Calculated properties

* Sr<sub>6</sub>YAl(BO<sub>3</sub>)<sub>6</sub> [R-3, #148], magnesium incorporated on the aluminum sublattice (Mg<sub>Al</sub>): r²SCAN with HSE06 band edges (remark: further charges may be stable) zero phonon line (electron capture at charge 0) 5.39 eV, relaxation energy (electron capture at charge 0) 1.31 eV, mean phonon energy (electron capture at charge 0) 80 meV, lower bound on the Huang Rhys factor (electron capture at charge 0) 16.4, classical barrier to nonradiative capture (electron capture at charge 0) 3.19 eV, emission peak if radiative (electron capture at charge 0) 4.09 eV
* 2H-molybdenum diselenide, vacancy on the selenium sublattice (V<sub>Se</sub>): r²SCAN+rVV10 with HSE06 band edges zero phonon line (hole capture at charge -1) 0.94 eV, relaxation energy (hole capture at charge -1) 0.08 eV, emission peak if radiative (hole capture at charge -1) 0.86 eV, emission width at 300 K (hole capture at charge -1) 0.15 eV
* AgCuGa2Se4 [I-4], Ga on Cu's site: r²SCAN with HSE06 band edges (remark: further charges may be stable) zero phonon line (hole capture at charge 0) 1.05 eV, relaxation energy (hole capture at charge 0) 0.56 eV, emission peak if radiative (hole capture at charge 0) 0.49 eV, emission width at 300 K (hole capture at charge 0) 0.40 eV
* scheelite-type barium molybdate, interstitial hydrogen (H<sub>i</sub>): r²SCAN with HSE06 band edges (remark: further charges may be stable) zero phonon line (hole capture at charge -1) 4.27 eV, relaxation energy (hole capture at charge -1) 2.52 eV, emission peak if radiative (hole capture at charge -1) 1.74 eV, emission width at 300 K (hole capture at charge -1) 0.90 eV